Crystal & Symmetry & System & Theory & Remark & Result \\
\hline
gaseous Ga(OMe)2 & - & name: dimethoxogallium & G0W0@ωB97X-D3(BJ)//ωB97X-D3(BJ) & not checked against measurements & ionization energy of occupied level 13, counted from the highest, degenerate levels grouped 16.4 eV; ionization energy of occupied level 14, counted from the highest, degenerate levels grouped 21.8 eV; ionization energy of occupied level 15, counted from the highest, degenerate levels grouped 22.1 eV; ionization energy of occupied level 16, counted from the highest, degenerate levels grouped 26.4 eV; ionization energy of occupied level 17, counted from the highest, degenerate levels grouped 30.4 eV \\
RuAl(110) with 1.0 F per nm² on its terrace & - & etch step *RuF2 + *F → RuF3(g) (the Ru is an adatom, and takes F from the terrace), periodic surface cell, 1.00 nm² in area & r2SCAN+rVV10 & not checked against measurements; r2SCAN+rVV10's magnetism here may be an artefact & energy change of the surface reaction up to the adsorbed products, without desorption 0.82 eV; reaction energy, final state the adsorbed product in its most stable form found 0.21 eV \\
CaTiO$_3$ in its perovskite form & - & (110)-oriented film under 0% biaxial strain, space group P$\bar{1}$, pseudocubic setting with a ≤ b & DFT (LDA) & the same calculation in r2SCAN+rVV10 missed its lab check; r2SCAN+rVV10 missed a lab check of how strain shifts anatase's soft mode & soft-mode fraction of the ionic dielectric tensor component ε$_{ion}$,aa 0.45; soft-mode dielectric strength normalised to the sum over all polar phonons (E ∥ b) 0.75 \\
In_i point defect near the interface of a-HfO$_2$ on a-InGaZn$_4$O$_7$ & - & 2.7 Å into the amorphous HfO2 from interface 1, bonded to 5 O at charge +3, bonded to 2 Hf + 3 O at charge +1, Fermi level at the VBM of amorphous InGaZn4O7, against tetragonal In & DFT-HSE06 & one site in one model; a hybrid's energy for a metal is a doubtful reference; not checked against measurements & ΔE$_f$, charge state +1 -1.16 eV \\
Cl diffusion along the Σ11 (332)[1-10] symmetric tilt grain boundary in fcc Cu & - & - & RPBE & the same calculation in r2SCAN missed its lab check & Q = E$_f$ + E$_m$ along [1$\bar{1}$0] (E$_f$ = 0 if no defect must form) 0.74 eV; Q = E$_f$ + E$_m$ along [11$\bar{3}$] (E$_f$ = 0 if no defect must form) 1.31 eV; change in diffusion activation energy from bulk to boundary (direction of lowest activation energy) -0.51 eV; activation enthalpy of s·δ·D$_{gb}$ relative to volume diffusion, lowest-energy direction -1.33 eV \\
α-SiO$_2$ (cristobalite) (101) functionalized with 4.9 NH$_2$ groups per nm² & - & etch step (*O)3SiF + HF(g) → (*O)2SiF2 + *OH (HF breaking the Si-O back bond, with a neighbouring group of the surface as the proton's relay), simulation box with 1.63 nm² in-plane area & r2SCAN+rVV10 & not checked against measurements; the surface is metastable, as it has a lower form & binding energy of the reactant to the surface (negative if bound) -0.68 eV; ΔE (separated reactants → product) -0.39 eV; ΔE$_r$ for the best of the sites examined (separated reactants to product) -0.51 eV \\
InAlP2 & P-4m2 & Ni on Al's site, in the growth that favours it most, with chemical potentials relative to the elements of -0.66 eV for Ni and -1.19 eV for Al & r2SCAN with HSE06 band edges & the defect may not keep this charge in a larger cell; not checked against measurements & ΔE$_f$(q = +3) with the Fermi energy at the VBM 2.33 eV \\
Mg-Si co-doped wurtzite Al$_{0.67}$Sc$_{0.33}$N with 8.33% Mg and 8.33% Si on the cation sites & - & stress-free, one Al$_{24}$Sc$_{16}$Si$_4$Mg$_4$N$_{48}$ SQS, most favourable unconstrained ferroelectric reversal path identified in a cell of 48 f.u. & DFT-r2SCAN & not checked against measurements & polarization reversal barrier 55.9 meV per formula unit \\
uncovered (110) face of tantalum & - & O atom (bonded to 3 Ta of the surface; one of 3 alike) of reacted O3 (split into 3 × O (on Ta)), adsorption density 0.81 nm⁻² & r2SCAN ΔSCF on r2SCAN+rVV10 geometries & other products may be lower & O 1s BE (vs. E$_F$, one-point calibration to experiment) 530.53 eV \\
V_O near the interface of amorphous Al$_2$O$_3$ deposited on monolayer WSe$_2$ & - & 4.1 Å deep in the a-Al$_2$O$_3$ layer measured from interface 1, bonded to 4 Al & HISS & one site in one model; one charge is only metastable; the same calculation in HSE06 missed its lab check & thermodynamic charge transition level ε(+1/0) relative to the valence band maximum of monolayer WSe$_2$ 1.92 eV \\
step Al(C$_2$H$_5$)Cl* → AlCl* + C$_2$H$_5$* on the θ phase of CuAl$_2$, (101) facet, Al/Cu-terminated & - & - & r2SCAN+rVV10//rev-vdW-DF2 & the same calculation in rev-vdW-DF2 missed its lab check & forward barrier E$_a$,fwd, referenced to the adsorbed reactant 0.63 eV \\
monoclinic ZrO$_2$ & - & vacancy-Al pair (VO–AlZr), charge +2, spin 1/2, on the O site with 3 Zr at a mean 2.09 Å, about C1 symmetry, nucleus: Al with 5 O at 1.85 to 1.91 Å, part of the defect, 1.86 Å from the atom with the most spin & r2SCAN on HSE06 geometries & - & ²⁷Al C$_Q$ 5.22 MHz; Voronoi spin population of the atom -0.010 electrons \\
the first transition state in the aqueous cleavage of the Si-Si bond of Si(OH)3-Si(SiH3)2GeH3 (a cluster model of SiGe) by HF2⁻ & - & 3 further explicit waters, etchant at 1 mol/L, associative path; at this point: Si-F forms and H transfer & B3LYP-D4/C-PCM & - & Si–Si(leaving group) distance 2.336 Å; imaginary-mode frequency ν$_i$ (magnitude) 92 cm^-1; forming Si–F bond distance 2.129 Å; angle between the forming bond and the leaving-group bond 80 degrees \\
sinoite (Si$_2$N$_2$O) & - & O-B pair (ON–BSi), charge +1, spin 1/2, about C1 symmetry, nucleus: O with 2 Si at 1.65 Å, part of the defect, 2.98 Å from the atom with the most spin & DFT-HSE06 & - & ¹⁷O Fermi contact term 0.76 MHz; anisotropic ¹⁷O hyperfine coupling constant b (A∥ = a + 2b) -0.34 MHz; ¹⁷O NQCC -4.72 MHz; electric field gradient asymmetry parameter 0.75; Voronoi spin population of the atom 0.000 electrons \\
interstitial H near the SiO$_2$/GaN(1$\bar{1}$00) interface & - & 1.9 Å into the amorphous SiO2 from interface 2, bonded to 1 O at charge +1, bonded to 1 Si at charge -1, Fermi level at the VBM of GaN, against H2 molecules & HISS & one site in one model; its depth differs with its charge; not checked against measurements & ΔE$_f$, charge state -1 4.18 eV \\
w-AlN & - & vacancy-Si pair (VN–SiAl), N↑ − N↓ equivalent to 1 μB at q = -1 and 0 μB at q = -2, higher-lying local minimum at q = -1 & HISS & one charge is never the lowest (negative U); such values missed their lab check & vertical transition energy for radiative electron capture, initial charge state -1 0.49 eV; vertical absorption energy for exciting an electron from the defect at charge -2 to the conduction band 2.77 eV; vertical transition energy for radiative hole capture, initial charge state -2 3.85 eV; vertical photoionization energy for hole emission from charge state -1 6.13 eV \\
rutile TiO$_2$ & - & Co on the Ti site (CoTi), charge +2, spin 3/2, about Cs symmetry, nucleus: O with 3 Ti at 1.94 to 1.97 Å, 3.31 Å from the atom with the most spin, mean of 2 alike & r2SCAN on HSE06 geometries & a lower, rearranged state exists; in a test radical the isotropic part was over 25% off the all-electron value & ¹⁷O Fermi contact term -1.41 MHz; anisotropic ¹⁷O hyperfine coupling constant b (A∥ = a + 2b) -1.40 MHz \\
cubic Y2O3 & Ia-3 & Sn on Y's site, charge 0, spin 1/2, on the Y site with 6 O at a mean 2.28 Å, about S6 symmetry & r2SCAN on HSE06 geometries & this charge is never the stable one & net unpaired spin on all oxygen atoms combined 0.58 electrons; net unpaired spin on all tin atoms combined 0.33 electrons; net unpaired spin on all yttrium atoms combined 0.09 electrons \\
V_N–2F complex near the interface of Si$_3$N$_4$ on the polar GaN faces & - & 1.4 Å inside GaN from interface 1, Si$_3$N$_4$/GaN on the (0001) Ga face & HISS & one site in one model; a lower state of another sort isn't counted; the defect moves or rebonds away from this site; not checked against measurements & binding energy of 2 F relative to free atoms (positive = bound), in charge state -1 before and after 9.12 eV; binding energy vs. 2 free F atoms (bound if > 0), Fermi energy at the conduction-band minimum of GaN 9.12 eV \\
thermal Ti(CH$_3$)Cl$_3$–Si$_2$H$_6$ ALD cycle for TiSi$_2$ on the Si/Ti-terminated (131) face of C54-TiSi$_2$ (a < b < c) & - & doses: 10 Pa for 2 s then 100 Pa for 10 s, with 5 s purges & a mean-field microkinetic model on rev-vdW-DF2 (worse than guessing on published processes) & this model missed its lab check; growth from the precursor alone may be false; the model has no sink for the precursor's carbon, so any that stays limits growth; saturation is unsure, as dense layers rebuild the surface; no growth of TiSi2, with solid C favoured; that may be false, as this functional puts deposition too far uphill & net Si atom uptake per ALD cycle at 400 °C 0.00 atoms/nm²; net Ti atom uptake per ALD cycle at 400 °C 0.00 atoms/nm² \\
encounter complex of Ni(PF$_3$)$_3$ and CH$_3$CH$_2$I en route to the oxidative-addition product Ni(C$_2$H$_5$)I(PF$_3$)$_3$ in the gas phase & - & spin multiplicity 1 & ωB97M-V//ωB97X-D3(BJ) (ωB97X-V for some structures) & not checked against measurements & H(298 K) − ΣH(free reactants, 298 K) -82.8 kJ/mol \\
amorphous In-Ga oxide (In:Ga = 2:1) & - & Ga atom (bonded to 5 O; 2.82 Å from the defect) at an O vacancy holding one H (charge +1; as H on metal; the missing O was bonded to 1 In and 2 Ga; nearest metals In at 1.6 Å, Ga at 1.9 Å, Ga at 3.2 Å, In at 3.2 Å and Ga at 3.3 Å) & DFT-r2SCAN & such values missed their lab check; a learned potential made the glass; includes a lasting rearrangement of the glass & gallium-71 quadrupolar coupling C_Q 16.5 MHz; quadrupolar asymmetry parameter η$_Q$ 0.46 \\
GaN(0001), with OH on three in four of the top Ga atoms and H2O on the rest, after replacing 8.6 OH per nm² by Br & - & reaction OH(surface) + HBr(g) → Br(surface) + H2O(g), 1.05 nm² cell & HSE06//r2SCAN+rVV10 & not checked against measurements; a rebuilt layer, which a real surface needn't reach; the polar slab has an unscreened field; the starting surface has a lower form & mean differential reaction energy over the range from zero to this coverage -0.33 eV; interval-averaged reaction energy (coverage from 5.7/nm² to the current coverage) 0.29 eV \\
amorphous Ga-Zn mixed oxide with a molar Ga-to-Zn ratio of 5:1 & - & Ga atom (bonded to 4 O; 3.93 Å from the defect) at interstitial H (charge -1; as a hydroxyl; nearest metals Ga at 2.5 Å, Ga at 2.8 Å, Ga at 2.8 Å, Ga at 2.8 Å and Zn at 3.2 Å) & LAK on r2SCAN geometries & such values missed their lab check; a learned potential made the glass; metals trap two of the electrons & gallium-71 quadrupolar coupling C_Q 16.7 MHz \\
elementary step CH$_3$CCHCCH$_2$* → CH$_2$CCHCCH$_2$* + H* on the Al/Cu-terminated η2-CuAl(001) surface, with cell axes ordered b < c < a & - & - & RPBE//rev-vdW-DF2 & not checked against measurements & reaction energy for separately adsorbed reactants and products 0.60 eV \\
an extra La atom in amorphous GeO2 & - & charge +3, mean over cells' lowest sites & DFT-r2SCAN & this method missed its lab check; a learned potential made the glass & distance between La and the closest atom 2.43 Å \\
(2×2)-O/Ru(0001) (0.25 ML, hcp hollow) & - & surface Ru atom (bonded to O and 9 Ru, and to Si of the adsorbate; 1.1 Å below the adsorbate-free surface's top heavy atom) beside the adsorbed product of the step Si2Cl6 → SiCl3* + SiCl3* (SiCl3 = trichlorosilyl), adsorption density 0.99 nm⁻² & RPBE ΔSCF on r2SCAN+rVV10 geometries & its lab check passed, but had no case like this; the product may have lower forms & Ru 3d5/2 BE (vs. E$_F$, one-point calibration to experiment) 280.02 eV; Ru 3d5/2 core-level shift with respect to the substrate line 0.03 eV \\
uncovered (111) face of rhodium & - & band of the symmetric Mo-Cl stretch of Cl bonded to Mo and Rh (mixed with the Rh-Cl stretch of Cl bonded to Mo and Rh; one mode per cell) at the reacting site after the step MoCl5 → MoCl4* + Cl*, computational cell 1.0 nm² in area & DFT-PBEsol & the product may have lower forms & ⟨d⟩ of the stretching bonds 2.359 Å \\
gas-phase abstraction Ru(MeCp)2 + H → Ru(cyclo[C(CH2)CHCHCHCH])(MeCp) + H2 & - & - & PW6B95-D3(BJ)//ωB97X-D3(BJ) & the same calculation in ωB97M-V missed its lab check on transition metals' reaction enthalpies & 298 K reaction enthalpy -49.2 kJ/mol \\
amorphous In-Ga oxide (In:Ga = 1:5) & - & Ga atom (bonded to 4 O; 3.22 Å from the defect) at an O vacancy (charge +2; the missing O was bonded to 1 In and 2 Ga; nearest metals Ga at 1.7 Å, Ga at 2.3 Å, In at 2.5 Å, Ga at 3.0 Å and Ga at 3.2 Å) & HSE06 on r2SCAN geometries & such values missed their lab check; a learned potential made the glass & gallium-71 quadrupolar coupling C_Q -20.7 MHz \\
Ga on Ni's site in amorphous Ni55W45 & - & mean over sites & DFT-r2SCAN & not checked against measurements; a learned potential made the glass; only 2 sites gave a value; sites were chosen for an easy hop of the host's atom & defect-pair binding energy with a neighbouring V_Ni (positive: attractive, negative: repulsive) 0.01 eV \\
Au at the Σ19 (116)[1-10] symmetric tilt grain boundary in bcc Mo & - & one solute atom per 0.61 nm² & DFT-r2SCAN & this method missed its lab check & E$_{seg}$,min (from a bulk Mo substitutional site, negative if bound) -1.36 eV \\